Simulation summary

a-AlN was studied in DD-PBE0 on r2SCAN+rVV10 cells (remark: a learned potential made the glass), where its computed bandgap including band-tail states equals 4.12 eV. An interstitial tantalum atom (Ta<sub>i</sub>) in silicon-I (charge +1, spin 1, about C3v symmetry, nucleus: Ta with 10 Si at 2.44 to 2.81 Å, part of the defect and with the most spin) was studied in r2SCAN on HSE06 geometries (remark: the ground state is unsure; sensitive to the k-mesh), where its Voronoi atomic spin population ρ equals 0.642 electrons. An O atom (bonded to 1 In and 2 Ga; 3.95 Å from the defect) at interstitial H (charge +1; as a hydroxyl; nearest metals Zn at 2.4 Å, In at 2.5 Å, Zn at 2.8 Å, Zn at 2.9 Å and Ga at 3.2 Å) in low-density non-crystalline InGaZnO<sub>4</sub> (mass density 4.75 g/cm³) was studied in HSE06 on r2SCAN geometries (remark: such values missed their lab check; a learned potential made the glass; includes a lasting rearrangement of the glass), where its nuclear quadrupole coupling constant C_Q of ¹⁷O equals 6.35 MHz. The reaction N-SiH2Cl* + NH2 → N-SiHCl* + NH3 (hydrogen abstraction by a radical; following N-H* + SiH2Cl2 → N-SiH2Cl* + HCl; the grafted Si is bonded to one NH of the surface) on β-Si<sub>3</sub>N<sub>4</sub>(0001) surface with 6.0 NH<sub>2</sub>/nm² and 6.0 NH/nm² (calculated in a cell of 1.50 square nanometers) was studied in transition-state theory on RPBE//r2SCAN+rVV10 (remark: not checked against measurements), where its log10(r/s⁻¹) per free site from the gas at 1 Torr and 100 °C equals 2.6, its log10(r/s⁻¹) per free site from the gas at 1 Torr and 200 °C equals 2.7, its log10(r/s⁻¹) per free site from the gas at 1 Torr and 300 °C equals 2.9 and its log10(r/s⁻¹) per free site from the gas at 1 Torr and 400 °C equals 3.0. An O atom (bonded to 1 In, 2 Ga and 1 Zn; 3.74 Å from the defect) at interstitial H (charge -1; as a hydroxyl; nearest metals Zn at 2.3 Å, Zn at 2.4 Å, Ga at 2.7 Å, Zn at 2.7 Å and Ga at 2.7 Å) in amorphous phase of In-Ga-Zn-O with 2:2:1 cation stoichiometry was studied in LAK on r2SCAN geometries (remark: such values missed their lab check; a learned potential made the glass; the structure isn't a minimum in HSE06; metals trap two of the electrons, and in HSE06 such forms are almost never as stable as charge +1), where its nuclear quadrupole coupling constant C_Q of ¹⁷O equals -3.14 MHz. Within ωB97M-V//PBE0-D3(BJ), the gas-phase reaction [BH2Br]2 → 2 BH2Br (remark: not checked against measurements) is found to have a 298 K dissociation enthalpy of 91.4 kJ mol⁻¹, a Gibbs free energy change of the reaction at 298 K and 1 bar of 41 kJ mol⁻¹, a Gibbs free energy change of the reaction at 500 K and 1 bar of 5 kJ mol⁻¹ and a Gibbs free energy change of the reaction at 700 K and 1 bar of -30 kJ mol⁻¹. Within CCSD(T)//PBE0-D3(BJ), the gas-phase reaction Ga(OMe)3 + H2S → Ga(OMe)2(SH) + MeOH (remark: not checked against measurements) is found to have a ΔrH(298 K) of -34.4 kJ mol⁻¹. Ca on Si's site in 4H-SiC in P63mc (on the quasi-cubic site of Si, net spin 1 μB at charge -1 and 0 μB at charge -2) was studied in DD-r2SCAN (remark: from an extrapolated curve; such barriers missed their lab check, and real ones can be far lower), where its ΔE<sub>b</sub> for hole capture, q = -2 (classical, from potential energy curves along the configuration coordinate) equals 1.28 eV.